| crystal | symmetry | method | remark | result |
|---|---|---|---|---|
| FrSH | #87 | r2SCAN+rVV10 | - | atomic volume 27 A^3/atom |
| ordered W0.5Mo0.5Cr | #123 | r2SCAN | - | shear elastic modulus 132 GPa; Young's modulus of elasticity 340 GPa; Poisson ratio 0.28; density ρ 11.7 g/cc; bulk modulus −V(∂P/∂V) 263 GPa; universal anisotropy factor A_U 0.28 |
| PdZr4Ge | #124 | r2SCAN | - | smallest germanium–germanium separation d_min 2.71 Å; smallest palladium–palladium separation d_min 2.71 Å; distance between the nearest zirconium and germanium atoms 2.86 Å |
| ZnIn14Ga | Cmmm | r2SCAN | - | magnitude of e²qQ/h at the Ga site 5.76 MHz; highest Ga NQR frequency 2.89 MHz |
| CuPtPd14 | #38 | r2SCAN | - | density of states at the Fermi level with spin-orbit coupling 1.26 per eV per atom |
| C18H26N2O14S2 | #2 | r2SCAN+rVV10 | - | conduction-band effective mass 10.00 m0 |
| ZnMgLa | #189 | r2SCAN | - | atomic volume 25 A^3/atom |
| FePdTeO6 | C2 | r2SCAN+U | Some of its fitted couplings may be false, so none of these values can be relied on | Curie–Weiss temperature -13 K |
| Zn8Au5Ag | #82 | r2SCAN | - | average net Bader charge per Ag atom -0.09 e; average net Bader charge per Au atom -0.73 e; average net Bader charge per Zn atom 0.47 e |
| AuYSb | #194 | r2SCAN | - | density of states at the Fermi level 0.039 per eV per atom |
| PdRu2Ta | #123 | r2SCAN | - | magnitude of e²qQ/h at the Ru site 12.0 MHz; highest Ru NQR frequency 3.31 MHz; principal EFG component V_zz at the Pd site -1.52 ×10²¹ V/m²; EFG asymmetry (Pd) 0.00; magnitude of e²qQ/h at the Pd site 24.3 MHz; highest Pd NQR frequency 7.29 MHz |
| Al5ZnAg6 | #12 | r2SCAN | - | real relative permittivity (n² − k²) at 633 nm -12; imaginary relative permittivity (2nk) at 633 nm 33 |